Formula	Space group	System	Method	Remark	Result
Zr2Ti2CuAg	Pm	-	rMS-RPBEl	-	DOS near EF (about ±0.4 eV) 0.774 states/eV per atom
ordered Hf₀.₂₅Zr₀.₅Ti₀.₂₅N	I4̄m2	-	r²SCAN+rVV10	-	DOS near EF (about ±0.4 eV) 0.391 states/eV per atom
Sr2Pd4Zn3Al	P-4m2	-	r²SCAN+SOC	-	DOS near EF (about ±0.4 eV) 0.392 states/eV per atom
ZrIr₂Pd	P4/mmm	Sc_Zr defect, 1 of 8 replaced	r²SCAN+rVV10	-	DOS near EF (about ±0.4 eV) 0.655 states/eV per atom
PtPd6Au	P4/mmm	Ni substituting for Pt, 1 in 4	DFT (r2SCAN)	-	DOS near EF (about ±0.4 eV) 1.207 states/eV per atom; spin polarization P close to the Fermi level -33.49 %; total magnetic moment per cell 10.77 Bohr magnetons; maximum site-projected spin moment 1.224 Bohr magnetons
Ca₂Ag₂CoO₂S₂	I4/mmm	-	DFT (PBEsol)	doubtful: the average over energy may be far from the value at the Fermi level itself, and can even change the other way	DOS near EF (about ±0.4 eV) 0.417 states/eV per atom
V2Co2Au	P4/mbm	-	hybrid DFT (HSE06)	-	DOS near EF (about ±0.4 eV) 0.585 states/eV per atom
CoAu2Cu3Sn6	P3m1	neutral Sn vacancy (site 3 of 6), 36-atom cell	DFT (r2SCAN)	-	DOS near EF (about ±0.4 eV) 0.431 states/eV per atom
ordered LaFeSi₁.₂₅Ge₀.₇₅	Cm	-	r²SCAN+rVV10	-	DOS near EF (about ±0.4 eV) 0.523 states/eV per atom
Hf₄ZrC₂N₃	I4mm	V_N⁰ defect (site 3 of 3), supercell of 50 atoms	hybrid DFT (HSE06)	-	DOS near EF (about ±0.4 eV) 0.206 states/eV per atom
Y₃RhGa₃Si₂	P31m	Ga_Y⁰ defect, supercell of 27 atoms	DFT (PBEsol)	-	DOS near EF (about ±0.4 eV) 0.341 states/eV per atom
NiAg₂Cu₄	I4mm	Cu_Ni⁰ defect, supercell of 35 atoms	DFT (r2SCAN)	-	DOS near EF (about ±0.4 eV) 0.369 states/eV per atom
YPtAg₂	I4/mmm	Pt_Y⁰ defect, supercell of 36 atoms	DFT (PBEsol)	-	DOS near EF (about ±0.4 eV) 0.382 states/eV per atom
Ni₃Au₂CuSn₆	P3̄m1	V_Au⁰ defect, supercell of 36 atoms	hybrid DFT (HSE06)	-	DOS near EF (about ±0.4 eV) 0.344 states/eV per atom
CeNiAs	P6̄m2	V_Ce⁰ defect, supercell of 24 atoms	DFT (PBEsol)	-	DOS near EF (about ±0.4 eV) 2.502 states/eV per atom; spin polarization P close to the Fermi level 33.34 %; total magnetic moment per cell 2.762 Bohr magnetons; maximum site-projected spin moment 0.404 Bohr magnetons
LiBa₄Ru₃O₁₂	Im3̄m	V_O⁰ defect (next to 1 Li and 1 Ru), supercell of 40 atoms	v2-sregTM	not the ground state; doubtful: the cells may be in different spin or electronic states, so their differences needn't come from the stated change	DOS near EF (about ±0.4 eV) 0.455 states/eV per atom; spin polarization P close to the Fermi level 43.88 %; total magnetic moment per cell 8.026 Bohr magnetons; maximum site-projected spin moment 0.941 Bohr magnetons
AgSb₃	R3̄m	V_Ag⁰ defect, supercell of 52 atoms	DFT (PBEsol)	-	DOS near EF (about ±0.4 eV) 0.469 states/eV per atom
ordered Sr₀.₂₅Ca₀.₇₅Zn₂	P3m1	-	hybrid DFT (HSE06)	-	DOS near EF (about ±0.4 eV) 0.379 states/eV per atom
Ti3AuC	Pm-3m	-	OFR2	-	DOS near EF (about ±0.4 eV) 0.641 states/eV per atom
NbRu₃Ge₂	P4/mmm	-	hybrid DFT (HSE06)	-	DOS near EF (about ±0.4 eV) 0.450 states/eV per atom
Ni3AuSn6	C2/m	-	DFT (r2SCAN)	-	DOS near EF (about ±0.4 eV) 0.354 states/eV per atom
Ba₆NiCu	P3̄1c	Au_Ni defect, 1 of 4 replaced	r²SCAN+rVV10	-	DOS near EF (about ±0.4 eV) 0.951 states/eV per atom
Ni₂CuAl₃	P2₁/m	Cu_Ni⁰ defect (site 1 of 2), supercell of 24 atoms	DFT (PBEsol)	-	DOS near EF (about ±0.4 eV) 0.278 states/eV per atom
YPdGa₂	Cmcm	Y_Pd⁰ defect, supercell of 32 atoms	mTASK	-	DOS near EF (about ±0.4 eV) 0.340 states/eV per atom